First-principles data

Q: What does PBEsol, harmonic give for HgO (mercury(II) oxide) [No. 15]?
A: The lowest Γ-point optical phonon frequency (PBEsol, negative if imaginary) is 58 1/cm, the highest Γ-point phonon frequency without LO-TO splitting (PBEsol) is 580 1/cm, the PBEsol-calculated frequency of the lowest-lying cell-doubling phonon (negative for an unstable mode) is 19 1/cm, the PBEsol frequency of the most unstable phonon mode (negative, or 0 if no mode is unstable) is 0 1/cm, the upper edge of the PBEsol phonon spectrum is 656 1/cm and the centroid of the PBEsol phonon density of states is 230 1/cm.

Q: What does r2SCAN give for GeSi [No. 186]?
A: The volume is 21.3 Å^3/atom.

Task: estimate the r2SCAN+rVV10 result for Na$_{2}$CaTl [No. 99].
Answer: volume 32.7 Å^3/atom

Q: What does r2SCAN+U give for Li$_{2}$MnF$_{5}$ [No. 15]?
A: The maximum atomic magnetic moment μ$_{max}$ is 3.29 μB, the saturation magnetization is 0.00 T and the magnetic energy difference ΔE = E$_{other}$ − E$_{FM}$ (lowest-energy other order) is -9 meV per magnetic atom.

Q: What does r2SCAN+rVV10 give for Cu2FeGaTe4 [I-4]?
A: The volume is 26.5 Å^3/atom.

Q: What does r2SCAN, of the electrons alone, at long wavelengths give for LiSb$_{5}$S$_{8}$ [No. 2]?
A: The n$_{max}$ − n$_{min}$ is 0.547 and the refractive index is 3.159.

Q: What does r2SCAN give for tetragonal sodium thioantimonate?
A: The heat of formation is -0.94 eV per atom.

Q: What does r2SCAN give for L12 LaPd$_{3}$ [No. 221]?
A: The phonon-limited resistivity at 300 K along the most conductive direction (r2SCAN) is 7.79 micro-ohm cm, the r2SCAN electrical resistivity anisotropy ratio (max/min) is 1, the Ziman resistivity ρ$_{e}$-ph at T = 77 K (r²SCAN) is 1.54 micro-ohm cm, the temperature coefficient of resistivity (TCR) due to electron-phonon scattering at 300 K, calculated with r2SCAN is 0.35 % per K, the Drude momentum relaxation time at T = 300 K calculated with r²SCAN is 29.5 fs and the r2SCAN plasma frequency is 4.61 eV.

Q: What does PBE give for TcRhSi2 [P21]?
A: The density is 7.88 g/cm3, the formation energy with respect to competing phases is 25 meV atom⁻¹, the cohesive energy is 6.08 eV per atom and the total DOS at the Fermi energy is 0.25 per eV per atom.

Task: estimate the HSE06, on the structure from r2SCAN, of the electrons alone, at long wavelengths result for Sr$_{3}$O(O$_{2}$)$_{2}$ [No. 12].
Answer: refractive index n (HSE06) 1.761 and HSE06-calculated refractive-index anisotropy Δn 0.081

Task: estimate the r2SCAN result for LiCu$_{2}$ [No. 189].
Answer: heat of formation 0.00 eV per atom

Task: estimate the r2SCAN+rVV10 with independent particles and HSE06's gap result for Na4Te3 [R-3m].
Answer: high-frequency dielectric constant ε$_{∞}$ in the independent-particle approximation 6.20, polarization anisotropy of the absorption onset 0.37 eV, photovoltaic efficiency limit for an absorber thickness of 500 nm 18.7 % and α at λ = 589 nm 2.16 per μm